Computed values

We ran r²SCAN on ZrPdAl2 in Pnma and found that its quadrupole coupling size (Pd) is 35.5 MHz and its highest NQR line (Pd) is 10.5 MHz.

We ran r²SCAN+rVV10 on Tl2SnClF5 in I4mm and found that its quadrupole coupling size (Cl) is 26.4 MHz and its highest NQR line (Cl) is 13.2 MHz.